Calculated properties

compound  symmetry  system  theory  remark  result
gas-phase silylation MoHCp(CO)3 + SiH4 → Mo(SiH3)Cp(CO)3 + H2  -  -  ωB97X-D3(BJ)  -  r(Mo–H) of the reacting bond in the first reactant 1.70 Å; Mo–H Mayer bond order in the first reactant (reacting bond) 0.72; Hirshfeld stockholder charge of the first reactant's molybdenum atom 0.30 e; H–Si interatomic distance for the bond undergoing reaction in the second reactant 1.48 Å; Mayer bond order of the second reactant's reacting hydrogen–silicon bond 0.96
amorphous InGaZnO4 of low density (4.75 g/cm³)  -  Zn atom (neighbours O at 1.87, 1.90 and 1.95 Å; nearest metal Ga at 3.21 Å), defect-free, quenched sample 4  r²SCAN  not checked against measurements; a learned potential made the glass  initial-state Zn 1s binding energy relative to the average for zinc in the defect-free film 0.42 eV
dissociation of adsorbed SiO into adsorbed O and Si on Mo(110)  -  -  harmonic transition-state theory on rev-vdW-DF2  this method missed its lab check on barriers  log10(k_f/s⁻¹) at 200 °C 12.1; log10(k_f/s⁻¹) at 300 °C 12.2; log10(k_f/s⁻¹) at 400 °C 12.3; log10 of the site-normalized backward rate constant in s⁻¹ at unit coverages, 300 °C 4.2; log10 of the reactive sticking probability at 300 °C 0.0
AlMe2Cl adsorbed on bare θ-TaN(0001), ending in Ta  -  associative (non-dissociative) adsorption at 1.12 nm⁻²  r2SCAN+rVV10  the surface is metastable, as it has a lower form; at best metastable, as a reacted form is lower in r2SCAN+rVV10  largest change in C–H bond distance upon adsorption 0.038 Å
ZrO₂ (polar orthorhombic Pca2₁) doped with Er on 6.25% of the cation sublattice and charge-balanced by vacancies on 1.56% of O sites  -  film orientation (111), biaxial strain -2%, alloy model: one Zr₃₀Er₂O₆₃ SQS, domain state: single, tensor axes: 1 = long axis, 3 = P direction from the fluorite reference  r2SCAN+rVV10  not checked against measurements  C11 399 GPa; C22 387 GPa; C33 375 GPa; C23 133 GPa; C13 137 GPa; C12 175 GPa
gas-phase reaction WF6 + C6H5OH → W(OC6H5)F5 + HF  -  second reactant: a molecular model of a phenolic hydroxyl; surface modeled: an oxidised carbon mask, or a resist  PW6B95-D3(BJ)//ωB97X-D3(BJ)  not checked against measurements  activation enthalpy at 298 K relative to the separated reactants on the singlet surface 68.2 kJ mol⁻¹
AsGa  -  As-C pair (As_Ga–C_As), charge -1, C3v symmetry, local vibrational mode: the highest of 2, 2-fold degenerate  r²SCAN  the cell may be too small  Δω_harm (¹²C→¹³C at defect C) -19.7 1/cm
an adlayer of AlCl on Co(0001)  -  0.85 nm² cell  rev-vdW-DF2  not checked against measurements; lies above a mixture of thinner and denser layers in rev-vdW-DF2  E_ads per adsorbate at 3.5 nm⁻² (average, negative = bound) -2.73 eV; E_ads per adsorbate at 4.7 nm⁻² (average, negative = bound) -2.77 eV
gaseous ZnMe(SMe)  -  name: (methanethiolato)(methyl)zinc  ωB97X-D3(BJ)  -  distance between the central Zn atom and a coordinating C atom 1.936 Å; distance between the zinc and sulfur atoms 2.166 Å; C–Zn–S interatomic angle 180 degrees
wurtzite GaN  P63mc  vacancy of Ga next to a vacancy of N, net spin 1 μB at charge -1 and 0 μB at charge -2  HISS  such values missed their lab check  lattice relaxation energy in charge state -1, starting from the relaxed structure of charge state -2 0.70 eV; Huang–Rhys S of the final charge state -1 after a vertical transition at the geometry of charge state -2 16; effective phonon energy at charge -1, -1/-2 configuration coordinate 39 meV; lattice relaxation energy in charge state -2, starting from the relaxed structure of charge state -1 0.74 eV; Huang–Rhys S of the final charge state -2 after a vertical transition at the geometry of charge state -1 16; effective phonon energy at charge -2, -1/-2 configuration coordinate 42 meV
fluorine at the coincidence-lattice interface of ruthenium (0001) with the titanium-terminated (111) face of TiN  -  1 solute per 1.01 nm², 16:13 surface unit cell match, twist angle 13.9°, TiN strain 0.3% and 0.3%  r²SCAN  not checked against measurements; an idealized interface, with no sites tried inside the TiN; the conductor would break within itself first  free-surface segregation energy of a solute from a substitutional site in bulk Ru to the Ru fracture surface (negative if bound) -5.06 eV
Cu  Fm-3m  free-standing 0.72 nm thick (100) film, 4 atomic layers, with 7.8 N atoms/nm² adsorbed in an ordered layer on the top face  PBEsol on rescaled r2SCAN geometries  -  DOS at E_F per conductor atom 0.302 states/(eV atom)
BCl₂/Ir(111)  -  -  rev-vdW-DF2  -  Bader charge on the adsorbate (net) -0.01 e; Δφ on adsorption at 1.03 nm² per adsorbate -0.02 eV; highest-frequency harmonic mode of the adsorbate 745 1/cm
4H-CSi  -  Ir-for-Si substitution (Ir_Si), at the h site of Si, total magnetic moment 1 μ_B for q = 0 and 2 μ_B for q = -1  HISS  this method missed its lab check  acceptor level (0/−) above E_v 2.58 eV; acceptor level (0/−) below E_c 1.11 eV
S-substituted RuAl(100) (Al-terminated, one Al → S, site depth 5.8 Å)  -  -  BEEF-vdW on rescaled rev-vdW-DF2 geometries  the same calculation in rev-vdW-DF2 missed its lab check on pure metals  incorporation energy of S in place of Al (vs. gaseous H₂S less H₂ for S, crystalline Al for the removed atom) 1.70 eV
Si₃₆N₂₂C₂₈H₅₄ model of a-SiCN:H at 39 at% H  -  reaction Si-N + H2 → Si-H + H-N of one molecule with one Si-N bond, at one 1.79 Å bond picked for a low transition state, with the attacked Si bonded to 1 N and 3 C, and the leaving N to 3 Si at angles of 106° and 115° to the bond, before the molecule comes  r2SCAN+rVV10  the glass is a bond-switching model  atoms-in-molecules (AIM) charge on the Si undergoing attack 2.86 e; q_Bader(leaving N) -2.30 e
gas-phase reaction AlF3(NCMe) → AlF3 + MeCN  -  NCMe: acetonitrile  PBE0-D3(BJ)  -  reactant Al-N distance to the leaving group 1.975 Å; Σ(Wiberg-Mayer bond orders) to the leaving ligand 0.42; relaxed force constant of the bond that breaks 137 N/m; atoms-in-molecules (AIM) charge on the leaving ligand in the reactant 0.04 e; D_e to unrelaxed fragments 168 kJ mol⁻¹
dissociation of RhOF into RhO and F in the gas phase  -  -  r2SCAN-D4//ωB97X-D3(BJ)  not checked against measurements  D_0 4.15 eV
scission of chemisorbed SiN into N and Si adatoms on Si-terminated CoSi₂(111)  -  -  r2SCAN+rVV10//rev-vdW-DF2  the same calculation in rev-vdW-DF2 missed its lab check; the surface itself rearranges  forward barrier E_a,fwd, referenced to the adsorbed reactant 1.51 eV
OH-terminated amorphous SiO₂ (4.1 OH nm⁻²)  -  reaction OH* + MeSH → SMe* + H2O (MeSH = methanethiol), 1.45 nm² of surface per supercell  optB88-vdW//r2SCAN+rVV10  r2SCAN+rVV10 missed its lab check on barriers; one patch of a glass that a learned potential made; the reference surface relaxed to a lower form; the slab has a lower form  transition-state energy referenced to the reactants at infinite separation 1.06 eV
HfZrO4  Pc  C on O's site next to a vacancy of O, polar orthorhombic phase, Hf and Zr in alternate (001) planes, charge -2, on the O site with 2 Hf at 2.13 to 2.25 Å and 2 Zr at 2.13 to 2.26 Å and the O site with 2 Hf at 2.12 to 2.24 Å and 2 Zr at 2.15 to 2.26 Å, atom: O with 1 Hf at 2.10 Å and 2 Zr at 2.12 Å, 2.9 Å from the defect  r2SCAN ΔSCF  such values missed their lab check  ΔE_B(O 1s) relative to the same site in the perfect lattice -0.55 eV; O 1s core-level binding energy shift relative to the average over O sites in the perfect crystal -0.77 eV; initial-state contribution to the O 1s core-level shift relative to the same site in the perfect crystal -0.48 eV; final-state term of the O 1s CLS (referenced to the equivalent site in the defect-free bulk) -0.07 eV
Ru  Fm-3m  Ru vacancy at the intrinsic stacking fault on (111)  r2SCAN (VASP)  not checked against measurements  segregation energy at the site closest to the fault plane (negative = bound) 0.037 eV; E_seg at the most stable site near the fault, negative for binding -0.088 eV
free pair of neutral tin and lutetium atoms  -  ΔE = E_pair − ΣE_atom, lowest electronic state identified  scalar-relativistic ωB97M-V  not checked against measurements  interatomic potential at 1.5 Å 34.50 eV; interatomic potential at 1.6 Å 23.01 eV; interatomic potential at 1.8 Å 10.00 eV; interatomic potential at 2 Å 3.951 eV; interatomic potential at 2.2 Å 0.695 eV; interatomic potential at 2.4 Å -0.861 eV
one additional O atom incorporated in an amorphous W₂N matrix  -  mean across supercells, quantum tunneling not included  r2SCAN + harmonic transition-state theory  not checked against measurements; a cell of the glass isn't fully settled; one hop may have a higher saddle; for H in metallic glasses such barriers are mostly above the measured ones; a learned potential made the glass; may be off by several orders of magnitude  common logarithm of the diffusion coefficient D (m² s⁻¹) at 25 °C -50.1; common logarithm of the diffusion coefficient D (m² s⁻¹) at 100 °C -41.3; common logarithm of the diffusion coefficient D (m² s⁻¹) at 400 °C -25.8
bond scission in CH₃N* yielding CH₂N* + H* on Si-terminated TiSi(210) (axes chosen so that b < c < a)  -  -  optB88-vdW//rev-vdW-DF2  not checked against measurements  reaction energy with each species adsorbed separately 0.56 eV
gas-phase reaction WO2I2 → WOI2 + O  -  -  PBE0-D3(BJ)  -  reactant W-O distance to the leaving group 1.687 Å; Σ(Wiberg-Mayer bond orders) to the leaving ligand 1.85; relaxed force constant of the bond that breaks 925 N/m; atoms-in-molecules (AIM) charge on the leaving ligand in the reactant -0.84 e; D_e to unrelaxed fragments 704 kJ mol⁻¹
gaseous (di-sec-butylamino)silane (SiH3(NsBu2))  -  C atom (bonded to 3 H and C; C-C 1.52 Å; one of 2 alike), free molecule  HSE06 ΔSCF on r2SCAN+rVV10 geometries  -  C 1s binding energy (referenced to the vacuum level, calibrated to one measured line) 290.30 eV; XPS chemical shift of C 1s vs. C bonded to 4 H in CH₄(g) -0.54 eV
bcc Mo(110) / about 7 Å of melt-quenched MoO2 / fcc Cu(111) junction  -  the lowest in energy of 3 small samples, listed from the bottom up, matched at 11:14 surface cells, strained by up to 1.7%, each crystal's close-packed rows turned from the last one's by 4°  PBEsol + Landauer transport  the same calculation in r2SCAN missed its lab check on sharp joins of pure metals; a learned potential made the glass; the film has reacted with the leads  spin-up specific resistance 9.65 fΩ m²; spin-resolved specific resistance (spin down) 10.3 fΩ m²
monoclinic O₂Zr  P2₁/c, no. 14  Cr-for-Zr substitution (Cr_Zr), total spin moment of 2 μB in the 0 charge state and 3 μB in the -1 charge state  HISS  the host also self-traps holes; such values missed their lab check  vertical emission energy for radiative capture of a hole by the defect in charge state -1 0.47 eV; vertical hole photoionization energy of the defect in charge state 0 3.11 eV
adsorbed CH₂CCC on Ni/Si-terminated NiSi(111)  -  -  r2SCAN+rVV10//rev-vdW-DF2  the same calculation in rev-vdW-DF2 missed its lab check  E_form using CH₄ gas and H₂ gas as references 5.27 eV
bare (111)-oriented rhodium surface  -  surface Rh atom (bonded to 9 Rh, and to N of the adsorbate; 0.1 Å above the adsorbate-free surface's top heavy atom; one of 3 alike) beside intact adsorbed N2O, adsorption density 1.01 nm⁻²  PBEsol ΔSCF on r2SCAN+rVV10 geometries  at best metastable, as a reacted form is lower  Rh 3d5/2 XPS peak position on a Fermi-referenced binding-energy scale calibrated with one measured line 307.03 eV; XPS chemical shift of Rh 3d5/2 from the substrate component -0.19 eV
OZn  -  Ru-for-Zn substitution (Ru_Zn), charge +2, atom: O with 1 Ru at 1.89 Å and 3 Zn at 2.05 to 2.11 Å, 1.9 Å from the defect  HSE06 ΔSCF on r2SCAN geometries  such values missed their lab check  O 1s binding energy shift with respect to the pristine bulk 1.72 eV